Simulation summary

| crystal | space group | case | observed | theory | result |
|---|---|---|---|---|---|
| hafnium(IV) silicate | Cmmm | - | - | MACE-MPA-0 (machine-learned potential) | lowest ω_opt(Γ) (< 0 if imaginary) 145.2 cm^-1 |
| Zn3GeSSe2Te | Pm | - | - | PET-OMAD-S (machine-learned potential) | lowest ω_opt(Γ) (< 0 if imaginary) 42.55 cm^-1 |
| SrFCl | P63/mmc | - | - | revPBE | lowest ω_opt(Γ) (< 0 if imaginary) 62.50 cm^-1 |
| HfSeS | P-3m1 | ε_biax = +1.5% in the (0001) plane | - | r2SCAN+rVV10 | lowest ω_opt(Γ) (< 0 if imaginary) 15.24 cm^-1 |
| LaTiAl2O6 | R32 | - | - | MACE-MPA-0 (machine-learned potential) | lowest ω_opt(Γ) (< 0 if imaginary) -227.4 cm^-1 |
| Y-Pb-Sn compound Y6PbSn | P4/mmm | - | - | SevenNet-l3i5 (machine-learned potential) | lowest ω_opt(Γ) (< 0 if imaginary) 54.69 cm^-1 |
| Ge3SSeTe | P3m1 | - | - | PET-OMat-S (machine-learned potential) | lowest ω_opt(Γ) (< 0 if imaginary) 49.50 cm^-1 |
| SiGe5 | I-4m2 | P = 4.5 GPa | - | GFN1-xTB (tight binding) | lowest ω_opt(Γ) (< 0 if imaginary) 50.95 cm^-1 |
| LiBiO3 | R-3c | - | - | DFT-PBEsol | lowest ω_opt(Γ) (< 0 if imaginary) -172.1 cm^-1 |
| hexagonal salt of tartar | - | +3% [0001] uniaxial strain | unstrained K2CO3 (monoclinic): refractive index 1.426 (at 589 nm, lower of two listed indices) | DFT-PBE | lowest ω_opt(Γ) (< 0 if imaginary) 41.47 cm^-1; average electronic part of the relative permittivity 2.236; n_avg (long-wavelength limit, mean over directions) 1.496; signed birefringence (nε − nω) -0.139 |
| Sn3Ge | P-4m2 | -2.4% biaxial strain in the (001) plane, other dimensions held | - | PET-OMAD-S (machine-learned potential) | lowest ω_opt(Γ) (< 0 if imaginary) 33.06 cm^-1 |
| calcium iron tin oxide (Ca2FeSnO6) | P4/mmm | - | - | MACE-MPA-0 (machine-learned potential) | lowest ω_opt(Γ) (< 0 if imaginary) -114.8 cm^-1 |
| Co-Ni-Ag compound Co2NiAg | R3m | - | - | EAM (force field) | lowest ω_opt(Γ) (< 0 if imaginary) 61.57 cm^-1 |
| Li-Ni-Tl compound LiNi2Tl | P63/mmc | - | - | SevenNet-l3i5 (machine-learned potential) | lowest ω_opt(Γ) (< 0 if imaginary) 50.41 cm^-1 |
| silver subfluoride (Ag2F) | - | - | - | DFT-PBE | lowest ω_opt(Γ) (< 0 if imaginary) 77.38 cm^-1 |
| tin(IV) oxide | R32 | - | - | PBE+D3 | lowest ω_opt(Γ) (< 0 if imaginary) -65.45 cm^-1 |
| TiZrCaBaO6 | F-43m | lattice fixed to that of BaSrZrTiO6 | - | DFT-PBEsol | lowest ω_opt(Γ) (< 0 if imaginary) -155.9 cm^-1; average electronic part of the relative permittivity 5.551 |
| SiGe | Imm2 | ε_biax = +2% in the (001) plane | - | GFN1-xTB (tight binding) | lowest ω_opt(Γ) (< 0 if imaginary) 58.02 cm^-1 |
| CoPt2Ni3 | Cm | - | - | EAM (force field) | lowest ω_opt(Γ) (< 0 if imaginary) 78.50 cm^-1 |
| lithium lanthanum cadmium arsenide (LiLaCdAs2) | Pmmm | lattice fixed to that of LiLaCdP2 | - | PET-OMat-S (machine-learned potential) | lowest ω_opt(Γ) (< 0 if imaginary) 39.32 cm^-1 |
| tungsten(IV) sulfide | P63/mmc | +1.5% [1-100] uniaxial strain | - | PBE+D3(BJ) | lowest ω_opt(Γ) (< 0 if imaginary) 29.20 cm^-1 |
| Mg2SSe | R-3m | - | - | PET-MAD-S 1.6 (machine-learned potential) | lowest ω_opt(Γ) (< 0 if imaginary) 139.9 cm^-1 |
| Pb2CGe | P3m1 | - | - | DFT (LDA) | lowest ω_opt(Γ) (< 0 if imaginary) 26.59 cm^-1 |
| w-indium mononitride | - | - | - | DFT-PBE | lowest ω_opt(Γ) (< 0 if imaginary) 84.25 cm^-1 |